formula & system & method & remark & result \\
\hline
the gas-phase reaction Ir(C5Me5)(C2H4)2 → Ir(C2H4)2 + C5Me5 & - & a collision-limit estimate on CCSD(T)//PBE0-D3(BJ) & not checked against measurements & upper-bound log10 k(p→∞) at 200 °C, with k in s⁻¹ -21.8; upper-bound log10 k(p→∞) at 300 °C, with k in s⁻¹ -14.5; upper-bound log10 k(p→∞) at 400 °C, with k in s⁻¹ -9.3 \\
the gas-phase reaction Hf(OMe)3(OtBu) → Hf(OMe)3 + OtBu & - & a collision-limit estimate on ωB97M-V//PBE0-D3(BJ) & not checked against measurements & upper-bound log10 k(p→∞) at 200 °C, with k in s⁻¹ -34.6; upper-bound log10 k(p→∞) at 300 °C, with k in s⁻¹ -25.0; upper-bound log10 k(p→∞) at 400 °C, with k in s⁻¹ -18.2 \\
gas-phase reaction Rh(Me-amd)(CO)2 → Rh(Me-amd)(CO) + CO & Me-amd: N,N'-dimethylacetamidinato & a collision-limit estimate on ωB97M(2)//PBE0-D3(BJ) & not checked against measurements & upper-bound log10 k(p→∞) at 300 °C, with k in s⁻¹ -1.8; upper-bound log10 k(p→∞) at 400 °C, with k in s⁻¹ 1.2 \\
gas-phase reaction Hf(NMe2)3(acac) → Hf(NMe2)2(acac) + NMe2 & acac: acetylacetonato & a collision-limit estimate on ωB97M(2)//PBE0-D3(BJ) & not checked against measurements & upper-bound log10 k(p→∞) at 200 °C, with k in s⁻¹ -14.9; upper-bound log10 k(p→∞) at 300 °C, with k in s⁻¹ -8.8; upper-bound log10 k(p→∞) at 400 °C, with k in s⁻¹ -4.4 \\
gas-phase reaction Zr(iBu)(OMe)3 → Zr(OMe)3 + iBu & - & a collision-limit estimate on ωB97M-V//PBE0-D3(BJ) & not checked against measurements & upper-bound log10 k(p→∞) at 400 °C, with k in s⁻¹ -2.1 \\
gas-phase reaction YCp2Br → YCp2 + Br & - & a collision-limit estimate on r2SCAN-D4//PBE0-D3(BJ) & not checked against measurements & upper-bound log10 k(p→∞) at 200 °C, with k in s⁻¹ -35.8; upper-bound log10 k(p→∞) at 300 °C, with k in s⁻¹ -26.7; upper-bound log10 k(p→∞) at 400 °C, with k in s⁻¹ -20.2 \\
gas-phase reaction SnCl(NMe2)3 → SnCl(NMe2)2 + NMe2 & - & a collision-limit estimate on CCSD(T)//PBE0-D3(BJ) & not checked against measurements; the program warned about an electronic state & upper-bound log10 k(p→∞) at 200 °C, with k in s⁻¹ -5.6; upper-bound log10 k(p→∞) at 300 °C, with k in s⁻¹ -1.0; upper-bound log10 k(p→∞) at 400 °C, with k in s⁻¹ 2.3 \\
gas-phase reaction Ag(allyl) → Ag + allyl & - & a collision-limit estimate on CCSD(T)//PBE0-D3(BJ) & not checked against measurements; the program warned about an electronic state & upper-bound log10 k(p→∞) at 200 °C, with k in s⁻¹ 1.2 \\
gas-phase reaction Mn(C5Me5)2 → Mn(C5Me5) + C5Me5 & - & a collision-limit estimate on r2SCAN-D4//PBE0-D3(BJ) & not checked against measurements; the functionals disagree widely & upper-bound log10 k(p→∞) at 200 °C, with k in s⁻¹ -12.3; upper-bound log10 k(p→∞) at 300 °C, with k in s⁻¹ -6.4; upper-bound log10 k(p→∞) at 400 °C, with k in s⁻¹ -2.3 \\
gas-phase reaction Pd(PF3)4 → Pd(PF3)3 + PF3 & - & a collision-limit estimate on CCSD(T)//PBE0-D3(BJ) & not checked against measurements; at the collision or kT/h limit & upper-bound log10 k(p→∞) at 400 °C, with k in s⁻¹ 13.1 \\
gas-phase reaction RuCl4 → RuCl3 + Cl & - & a collision-limit estimate on CCSD(T)//PBE0-D3(BJ) & not checked against measurements; a ground state's spin is unsure; the program warned about an electronic state & upper-bound log10 k(p→∞) at 200 °C, with k in s⁻¹ -7.2; upper-bound log10 k(p→∞) at 300 °C, with k in s⁻¹ -2.8; upper-bound log10 k(p→∞) at 400 °C, with k in s⁻¹ 0.3 \\
gas-phase reaction TaF5(PH3) → TaF5 + PH3 & - & a collision-limit estimate on ωB97M-V//PBE0-D3(BJ) & not checked against measurements & upper-bound log10 k(p→∞) at 200 °C, with k in s⁻¹ 10.8; upper-bound log10 k(p→∞) at 300 °C, with k in s⁻¹ 11.9; upper-bound log10 k(p→∞) at 400 °C, with k in s⁻¹ 12.6 \\
gas-phase reaction Rh(tfac)3 → Rh(tfac)2 + tfac & tfac: trifluoroacetylacetonato & a collision-limit estimate on ωB97M-V//PBE0-D3(BJ) & not checked against measurements & upper-bound log10 k(p→∞) at 400 °C, with k in s⁻¹ -0.2 \\
gas-phase reaction Ru(CO)4 → Ru(CO)3 + CO & - & a collision-limit estimate on r2SCAN-D4//PBE0-D3(BJ) & not checked against measurements & upper-bound log10 k(p→∞) at 200 °C, with k in s⁻¹ -2.3; upper-bound log10 k(p→∞) at 300 °C, with k in s⁻¹ 1.2; upper-bound log10 k(p→∞) at 400 °C, with k in s⁻¹ 3.7 \\
gas-phase reaction AlH2(SiH3) → AlH(SiH3) + H & - & a collision-limit estimate on ωB97M-V//PBE0-D3(BJ) & not checked against measurements & upper-bound log10 k(p→∞) at 400 °C, with k in s⁻¹ -10.5 \\
the gas-phase reaction NbF5(NCMe) → NbF5 + MeCN & NCMe: acetonitrile & a collision-limit estimate on PBE0-D3(BJ) & not checked against measurements & upper-bound log10 k(p→∞) at 200 °C, with k in s⁻¹ 8.7; upper-bound log10 k(p→∞) at 300 °C, with k in s⁻¹ 10.2; upper-bound log10 k(p→∞) at 400 °C, with k in s⁻¹ 11.2 \\
gas-phase reaction VOCl3 → VCl3 + O & - & a collision-limit estimate on CCSD(T)//PBE0-D3(BJ) & not checked against measurements; the program warned about an electronic state & upper-bound log10 k(p→∞) at 200 °C, with k in s⁻¹ -43.1; upper-bound log10 k(p→∞) at 300 °C, with k in s⁻¹ -32.4; upper-bound log10 k(p→∞) at 400 °C, with k in s⁻¹ -24.9 \\
gas-phase reaction AlMeCl2(SMe2) → AlMeCl2 + Me2S & - & a collision-limit estimate on PBE0-D3(BJ) & not checked against measurements & upper-bound log10 k(p→∞) at 200 °C, with k in s⁻¹ 6.6; upper-bound log10 k(p→∞) at 300 °C, with k in s⁻¹ 8.6; upper-bound log10 k(p→∞) at 400 °C, with k in s⁻¹ 10.1 \\
gas-phase reaction [Sr(OEt)2]2 → 2 Sr(OEt)2 & - & a collision-limit estimate on ωB97M(2)//PBE0-D3(BJ) & not checked against measurements & upper-bound log10 k(p→∞) at 200 °C, with k in s⁻¹ -7.4; upper-bound log10 k(p→∞) at 300 °C, with k in s⁻¹ -2.6; upper-bound log10 k(p→∞) at 400 °C, with k in s⁻¹ 0.8 \\
gas-phase reaction Ba(OAc)2 → Ba(OAc) + OAc & - & a collision-limit estimate on CCSD(T)//PBE0-D3(BJ) & not checked against measurements; the program warned about an electronic state & upper-bound log10 k(p→∞) at 200 °C, with k in s⁻¹ -38.9; upper-bound log10 k(p→∞) at 300 °C, with k in s⁻¹ -28.8; upper-bound log10 k(p→∞) at 400 °C, with k in s⁻¹ -21.7 \\
gas-phase reaction MgCp(OMe) → MgCp + OMe & - & a collision-limit estimate on PBE0-D3(BJ) & not checked against measurements & upper-bound log10 k(p→∞) at 200 °C, with k in s⁻¹ -22.7; upper-bound log10 k(p→∞) at 300 °C, with k in s⁻¹ -15.6; upper-bound log10 k(p→∞) at 400 °C, with k in s⁻¹ -10.6 \\
gas-phase reaction Fe(triaz)2 → Fe(triaz) + triaz & triaz: 1,3-diisopropyltriazenido & a collision-limit estimate on ωB97M-V//PBE0-D3(BJ) & not checked against measurements; a ground state's spin is unsure & upper-bound log10 k(p→∞) at 300 °C, with k in s⁻¹ -17.0 \\
gas-phase reaction [ZnMe(OMe)]2 → 2 ZnMe(OMe) & - & a collision-limit estimate on PBE0-D3(BJ) & not checked against measurements & upper-bound log10 k(p→∞) at 200 °C, with k in s⁻¹ 2.2; upper-bound log10 k(p→∞) at 300 °C, with k in s⁻¹ 5.0; upper-bound log10 k(p→∞) at 400 °C, with k in s⁻¹ 7.1 \\
the gas-phase reaction Ru(allyl)2(cod) → Ru(allyl)(cod) + allyl & cod: 1,5-cyclooctadiene & a collision-limit estimate on CCSD(T)//PBE0-D3(BJ) & not checked against measurements; the program warned about an electronic state & upper-bound log10 k(p→∞) at 400 °C, with k in s⁻¹ 0.5 \\